crystal, space group, system, functional, remark, WF [eV]
Zr4C2SbS, P-6m2, "(11-20) surface, 8.5 Å film", PBEsol, -, 3.63
SrTl₃, -, "(111)-oriented slab, ≈8 Å thick, Sr → Ba substitution at the outermost Sr sites", LDA+SOC, -, 3.04
Fe2Pt2Pd5, C2/m, "(010) surface, 3.8 Å film", HISS, "doubtful: the cells may be in different spin or electronic states, so their differences needn't come from the stated change", 4.75
Ta2Pd3, I4/mmm, "(110) surface, 7.9 Å film", HSEsol, -, 4.35
LaAu, -, "(001)-oriented slab, ≈9 Å thick, Au → Si substitution at the outermost Au sites", r2SCAN, -, 2.65
tetragonal TaNbC₂, No. 129, "(100) face, 7.9 Å thin film", r2SCAN+SOC, -, 3.87
tetragonal Sn₅As₄P, No. 139, "(100) face, 8.0 Å thin film", LDA, -, 5.06
tetragonal La₄SnSe₃, No. 139, "(100) face, 15.4 Å thin film", r2SCAN+SOC, -, 2.75
tetragonal Mg₄Zr₅, No. 139, "(100) face, 4.7 Å thin film", vdW-DF3-opt1, -, 3.60
Zr₃S₂Se₄, -, "neutral V_{Se} center (site 2 of 2) in a sheet, 27 atoms per supercell", LDA, -, 5.21
monoclinic Mo₂P₃As, No. 8, "(010) face, 4.7 Å thin film", HSE06, -, 4.27
tetragonal Sc₅PSe₄, No. 87, "(100) face, 4.3 Å thin film", r2SCAN, -, 3.04
MgAl₂B₆, -, "(101̄0)-oriented slab, thickness ≈ 14 Å, indexed as {11-20} in the underlying hexagonal cell", HSE06, doubtful, 5.14
LaPd4Sn2, I4/mcm, "(101) surface, 14.6 Å film", r2SCAN, -, 4.04
CaY3Zr2N6, C2/m, "(100) surface, 14.2 Å film", HSE06, -, 2.40
tetragonal MgZr₂Rh, No. 99, "(110) face, 4.6 Å thin film", r2SCAN, -, 3.61
orthorhombic IrRh, No. 59, "(001) face, 10.8 Å thin film", HSE06, -, 4.49
ScSbSe3, -, "Ge substituting for Sb in a sheet, 1 in 4", HSE06, doubtful, 6.09
HfTiSi, Pnma, "(010) surface, 9.1 Å film", PBEsol, -, 3.77
MgLaSc2Pd4, R-3m, "(11-20) surface, 9.1 Å film", PBEsol, -, 3.61
rhombohedral Sc₂SbTe, No. 166, "(112̄0) face, 6.2 Å thin film", r2SCAN+SOC, -, 3.72
Zr4Mn, I4/m, "(101) surface, 8.9 Å film", r2SCAN, -, 3.09
Zr4CoPd, P4/mcc, "(101) surface, 6.2 Å film", HSE06, -, 3.53
NbMoN, P4/nmm, "(100) surface, 10.8 Å film", TM, -, 3.80
tetragonal CaSc₄Ga₅, No. 123, "(101) face, 9.9 Å thin film", HSE06, -, 3.44
VMoSi, -, "(101̄0)-oriented slab, slab thickness of about 12 Å, indexed in the ordered cell, V atoms nearest the surface replaced with Nb", r2SCAN, -, 4.60
orthorhombic Ca₂ScO₃, No. 71, "(001) face, 4.9 Å thin film", HSE03, -, 3.06
orthorhombic BaRu₂Ge₂, No. 70, "(010) face, 15.7 Å thin film", GAM, -, 3.66
rhombohedral CsCO₃, No. 167, "(112̄0) face, 8.9 Å thin film", r2SCAN, -, 6.33
cubic RhNiAl₂, No. 225, "(110) face, 16.6 Å thin film", HSE03+SOC, -, 4.91
TiAl5, C2/m, "(010) surface, 4.3 Å film", r2SCAN, -, 4.20
SrRh2Sn2, P4/nmm, "(100) surface, 9.0 Å film", r2SCAN+SOC, -, 3.82